Crystal; Space group; System; Method; Remark; Result
O vacancy near the amorphous SiO2/amorphous InGaZnO4 interface (model 2); -; 0.5 Å into the amorphous InGaZnO4 from interface 1, total charge +2, reaction: H in the O vacancy + H on a nearby anion → the vacancy + H2; HSE06; "one path at one site in one model; an end point may not be fully relaxed; the reactants have a lower arrangement; not checked against measurements"; "forward reaction barrier 1.06 eV; reaction energy, ΔE 0.30 eV"
alpha-Al2O3; -; H–Cl defect pair (H_i–Cl_O), charge +1, spin 1/2, about C1 symmetry; r2SCAN on HSE06 geometries; this charge is never the stable one; "summed spin population Σρ(Al) 0.02 electrons; summed spin population Σρ(Cl) 0.00 electrons; summed spin population Σρ(H) 0.64 electrons; summed spin population Σρ(O) 0.34 electrons"
InGaZnO4 (amorphous, low density, 4.75 g/cm³); -; "O atom (bonded to 1 In and 2 Ga; 3.33 Å from the defect) at interstitial H (charge +1; as a hydroxyl; nearest metals Ga at 2.3 Å, Ga at 2.6 Å, In at 2.7 Å, Ga at 2.9 Å and Ga at 3.1 Å)"; r²SCAN; "not checked against measurements; a learned potential made the glass; includes a lasting rearrangement of the glass; without the cell's charged background, about 0.2 eV higher per unit of positive charge; with the core hole its sign may differ"; "O 1s binding energy shift without final-state effects, relative to the O average in the defect-free film 0.12 eV; initial-state chemical shift of the O 1s XPS binding energy from the same atom's defect-free value 0.37 eV"
Mo; Im-3m; solute Mn on the (110) surface, unreconstructed, with the step along [1-11], on the vicinal (5 4 -1) surface with terraces 11.5 Å wide, one Mn per 8.1 Å of step, with Mn in place of a step-edge Mo atom; GGA-PBEsol; -; Mn site moment, m(Mn) 2.8 μB
bare Ru(0001); -; "dicarbonyl(cyclopentadienyl)cobalt adsorbed on a full inhibitor layer of bis(dimethylamino)dimethylsilane (bound by SiMe2(NMe2)2 → SiC6H17N2* + ½ H2; 1.9 per nm²), less one molecule per cell,, 1.57 nm² cell"; transition-state theory on optB88-vdW//r2SCAN+rVV10; "not checked against measurements; with estimated vibrations"; "E_a(molecular desorption, 250 °C) in the Arrhenius rate law 2.86 eV; log10[k_des,mol (s⁻¹)] at 150 °C -15.5; log10[k_des,mol (s⁻¹)] at 250 °C -8.9; log10[k_des,mol (s⁻¹)] at 350 °C -4.5"
Al(CH3CH(CH2)CH3)Cl2 adsorbed on Al/Ni-terminated NiAl(110); -; -; optB88-vdW//rev-vdW-DF2; the same calculation in rev-vdW-DF2 missed its lab check; "binding energy to the surface (negative if bound) -1.86 eV; ΔE_form (ref. Al(s), CH4(g), HCl(g), H2(g)) -1.73 eV"
transition state in the aqueous cleavage of the Sn-O bond of Sn(OH)3-OSn(OH)2CH3 (a cluster model of a tin-oxo resist) by OH⁻; -; "3 further explicit waters, etchant at 1 mol/L, hydrolysis; at this point: Sn-O breaks"; ωB97M-V/SMD//B3LYP-D4; -; "Wiberg bond order between the central Sn and the leaving O 0.06; q_IAO(central Sn) 1.93 e; IAO partial charge of the leaving oxygen atom -0.92 e"
amorphous gallium zinc oxide with an atomic Ga:Zn ratio of 1:2; -; "O atom (neighbours Ga at 1.81 Å (which has 4 O), Zn at 1.97 Å (4 O), Zn at 2.00 Å (4 O); 2.54 Å from the defect) at interstitial H (charge -1; as H on metal; nearest metals Ga at 1.5 Å, Zn at 2.2 Å, Zn at 2.3 Å, Zn at 2.9 Å and Zn at 3.4 Å)"; r²SCAN; "not checked against measurements; a learned potential made the glass; usually not the lowest form at this charge; without the cell's charged background, about 0.2 eV higher per unit of positive charge; with the core hole its sign may differ"; "O 1s binding energy shift without final-state effects, relative to the O average in the defect-free film -0.22 eV; initial-state chemical shift of the O 1s XPS binding energy from the same atom's defect-free value -1.09 eV"